{"compound": "Ba4SrAu", "space_group": "P21/m", "system": "(010) surface, 8.4 Å thin film", "method": "HSE06", "remark": "doubtful: it includes the strain energy of another functional's geometry", "E_surf [J/m2]": 0.30}
{"compound": "Ta7Mo", "space_group": "P2/m", "system": "Mo_Ta (q = 0) (site 2 of 4), 32-atom supercell", "method": "r2SCAN", "near-Fermi-level density of states (DOS, window half-width ≈ 0.4 eV) [states/eV per atom]": 1.119}
{"compound": "InTe", "space_group": "R-3m", "system": "2D form, 3 layers thick", "method": "optB86b-vdW", "electron affinity χ [eV]": 4.43}
{"compound": "Hf5Fe2Au", "space_group": "I4/mcm", "system": "Zr_Hf (14-fold site), site fraction 1/20", "method": "HSE06", "substitution energy E_sub [eV]": 0.09}
{"compound": "Hf3Zr3CN5", "space_group": "Pmm2", "method": "r²SCAN+rVV10", "near-Fermi-level density of states (DOS, window half-width ≈ 0.4 eV) [states/eV per atom]": 0.261}
{"compound": "CsLaSTe", "space_group": "R3m", "system": "(11-20) surface, 4.5 Å thin film", "method": "HSE06", "theoretical band gap [eV]": 3.25}
{"compound": "Nb4AlGeC2", "space_group": "P-6m2", "system": "(11-20) surface, 6.3 Å thin film", "method": "r2SCAN", "remark": "doubtful", "near-Fermi-level density of states (DOS, window half-width ≈ 0.2 eV) [states/eV per atom]": 0.494}
{"compound": "Pt8Pd", "system": "slab model of the (110) surface, ~12 Å thick ({100} of the parent cubic lattice), outermost Pt replaced by Ni", "method": "HSE06", "theoretical band gap [eV]": 0.00}